Computed values

B2 strontium sulfide, at 3 GPa | rSCAN | reciprocal of the direction-averaged inverse hole effective mass 0.427 m₀
In2Al3P4Sb in Imm2 | MS1 | reciprocal of the direction-averaged inverse hole effective mass 0.367 m₀
C4H8N2O4 in C2/m, no. 12 | LDA (remark: doubtful) | reciprocal of the direction-averaged inverse hole effective mass 5.388 m₀
CsHgN3O6 in R3, no. 146, -3% biaxial strain in the (0001) plane | HSE06 (remark: doubtful) | reciprocal of the direction-averaged inverse hole effective mass 1.214 m₀
ordered MgSe0.125Te0.875 in Fmm2, no. 42, +1.5% biaxial strain in the (100) plane | TASK | reciprocal of the direction-averaged inverse hole effective mass 0.753 m₀
C12H9NOS2 in P2_1/c, no. 14, at 1 GPa | LDA | reciprocal of the direction-averaged inverse hole effective mass 1.745 m₀
ordered Hf0.25Zr0.75O2 in P-4m2, no. 115 | r2SCAN (remark: doubtful) | reciprocal of the direction-averaged inverse hole effective mass 1.553 m₀
C2Cl4N3P in Cmcm, no. 63, -1% uniaxial strain along [001] | r2SCAN+D3(BJ) | reciprocal of the direction-averaged inverse hole effective mass 1.835 m₀ | E_strained − E_unstrained 0.186 meV/atom | uniaxial tensile stress (negative in compression) -0.335 GPa
Sr3WS6 in C2/m, no. 12 | LMBJ (remark: doubtful) | reciprocal of the direction-averaged inverse hole effective mass 1.794 m₀
Ne (neon) in Fm-3m, no. 225 | LDA (remark: doubtful) | reciprocal of the direction-averaged inverse hole effective mass 5.308 m₀
ordered Na0.8Cs0.2H in R-3m, no. 166 | PBEsol (remark: doubtful) | reciprocal of the direction-averaged inverse hole effective mass 1.337 m₀
CH8N4O4S in P-1, no. 2, at 2 GPa | r2SCAN+D3(BJ) (remark: doubtful) | reciprocal of the direction-averaged inverse hole effective mass 4.912 m₀
N in P42/mnm | r2SCAN+D3(BJ) (remark: doubtful) | reciprocal of the direction-averaged inverse hole effective mass 5.356 m₀
C34H54S2 in P-1, no. 2 | rVV10 | reciprocal of the direction-averaged inverse hole effective mass 3.230 m₀
BeSc2SiN4 in I-42m, no. 121, on the lattice of BeAl2SiN4 | mBJ | reciprocal of the direction-averaged inverse hole effective mass 1.394 m₀
CaZn2O3 in P3m1, no. 156, at 6 GPa | LDA (remark: doubtful) | reciprocal of the direction-averaged inverse hole effective mass 1.156 m₀